Simulation summary

Within DFT (PBEsol), Mg3Au4Al in I4/mmm is found to have a density of states N(E) averaged over approximately EF ± 0.2 eV of 0.251 states/eV per atom, a Voigt–Reuss–Hill shear modulus of 29.58 GPa, an E_Hill of 80.92 GPa, a C11 of 162.0 GPa, a C12 of 50.08 GPa and a C13 of 96.57 GPa.

Pb4Zr3O10 in I4/mmm was studied in HSE06 hybrid DFT, where its calculated E_gap equals 3.1 eV.

Within RS-DDH, Li2Ba7Sn2P12O40 in P-1 is found to have a calculated E_gap of 6.7 eV.

Au2CdPbS3Te in Cm (fixed Ag2CdPbS3Te cell) was studied in PET-OMat-S (machine-learned potential) (remark: doubtful: a control may not isolate what it is meant to, or may not be quite as described), where its Voigt–Reuss–Hill shear modulus equals 6.14 GPa and its E_Hill equals 17.12 GPa.